{"formula": "Sr2Au4Ga3Ge", "sg": "C222", "case": "Zn substituting for Ga (4-fold site), 1 in 9", "xc": "r²SCAN", "energy of substitution [eV]": 0.11}
{"formula": "tetragonal Zn2TiO4", "case": "Se substitutional on O (next to 1 Ti and 3 Zn), sublattice concentration 1/16", "xc": "MACE-MPA-0 (machine-learned potential)", "energy of substitution [eV]": 3.85}
{"formula": "hexagonal WSi2", "sg": "P6222, hexagonal", "case": "Te substitutional on W, sublattice concentration 1/9", "xc": "r²SCAN", "energy of substitution [eV]": 7.12}
{"formula": "CuBS2", "sg": "I-42d", "case": "In substituting for Cu, 1 in 10", "xc": "PBEsol", "energy of substitution [eV]": 3.30}
{"formula": "Mg4Ta3MnN8", "sg": "R-3m, rhombohedral", "case": "P substitutional on N (next to 3 Mg and 3 Ta), sublattice concentration 1/16", "xc": "r2SCAN+rVV10", "remark": "doubtful: the cell isn't fully relaxed", "energy of substitution [eV]": 4.09}
{"formula": "CuBi4Te7", "sg": "P-3m1, trigonal", "case": "Ge substitutional on Bi (site 2 of 2), sublattice concentration 1/12", "xc": "r2SCAN+D3(BJ)", "energy of substitution [eV]": 0.80}
{"formula": "V2AlC MAX phase", "case": "Se substitutional on C, sublattice concentration 1/8", "xc": "r²SCAN", "energy of substitution [eV]": 4.24}
{"formula": "TiTaV2Ge2", "sg": "P4mm, tetragonal", "case": "Zr substitutional on Ta, sublattice concentration 1/4", "xc": "HSE06", "energy of substitution [eV]": -0.67}
{"formula": "Sc2WRh9", "sg": "P4/mmm, tetragonal", "case": "Mo substitutional on W, sublattice concentration 1/4", "xc": "PET-MAD-S 1.6 (machine-learned potential)", "energy of substitution [eV]": 0.14}
{"formula": "Ag4Cu3Al", "sg": "P3m1, trigonal", "case": "Ga substitutional on Al, sublattice concentration 1/4", "xc": "PBEsol", "energy of substitution [eV]": 0.08}
{"formula": "VPd3", "sg": "Pm-3m", "case": "Co substituting for Pd, 1 in 24", "xc": "PBEsol", "remark": "doubtful", "energy of substitution [eV]": 0.44}
{"formula": "KScIn2Br6", "sg": "R3, rhombohedral", "case": "Pb substitutional on In (site 2 of 2), sublattice concentration 1/6", "xc": "PBEsol", "energy of substitution [eV]": 1.13}
{"formula": "MgRuFeP2", "sg": "I-4m2, tetragonal", "case": "Co substitutional on Ru, sublattice concentration 1/5", "xc": "PBEsol", "energy of substitution [eV]": -0.23}
{"formula": "Mn3Co4Si", "sg": "I4/mmm", "case": "As substituting for Si, 1 in 4", "xc": "LDA", "remark": "doubtful: it includes the strain energy of another functional's geometry", "energy of substitution [eV]": 1.23}
{"formula": "ordered Ta0.5Nb0.5P", "sg": "C2, monoclinic", "case": "Hf substitutional on Ta (site 2 of 2), sublattice concentration 1/9", "xc": "r²SCAN", "energy of substitution [eV]": -0.41}
{"formula": "HfRh4Ga3", "sg": "P4/mmm, tetragonal", "case": "Si substitutional on Ga (site 2 of 3), sublattice concentration 1/12", "xc": "HSE06", "energy of substitution [eV]": 0.45}
{"formula": "Ca2SiS4", "sg": "Fddd, orthorhombic", "case": "Na substitutional on Ca, sublattice concentration 1/8", "xc": "PBEsol", "energy of substitution [eV]": 3.28}
{"formula": "HgZn5Se3Te3", "sg": "Cm, monoclinic", "case": "I substitutional on Te (site 2 of 3), sublattice concentration 1/9", "xc": "SevenNet-l3i5 (machine-learned potential)", "energy of substitution [eV]": -0.18}
{"formula": "Y2GeO5", "sg": "C2/c", "case": "Co substituting for Ge, 1 in 4", "xc": "r2SCAN+rVV10", "energy of substitution [eV]": 3.30}
{"formula": "Ti2Pd9Ge", "sg": "P4/mmm, tetragonal", "case": "Zn substitutional on Pd (site 3 of 4), sublattice concentration 1/36", "xc": "HSE06", "energy of substitution [eV]": 0.36}
{"formula": "MgZn3O4", "sg": "Cc", "case": "Ga substituting for Zn (site 3 of 3), 1 in 12", "xc": "LDA", "remark": "doubtful: it includes the strain energy of another functional's geometry", "energy of substitution [eV]": -0.12}
{"formula": "Mg4La2RhAg", "sg": "Amm2", "case": "K substituting for La (13-fold site), 1 in 8", "xc": "PET-OMat-S (machine-learned potential)", "energy of substitution [eV]": 1.27}
{"formula": "Sn2OF5", "sg": "C2/m, monoclinic", "case": "Br substitutional on O, sublattice concentration 1/4", "xc": "HSE06", "energy of substitution [eV]": 4.67}
{"formula": "ilmenite-type ZnTiO3", "sg": "R-3, rhombohedral", "case": "Pb substitutional on Ti, sublattice concentration 1/8", "xc": "PBEsol", "energy of substitution [eV]": 7.41}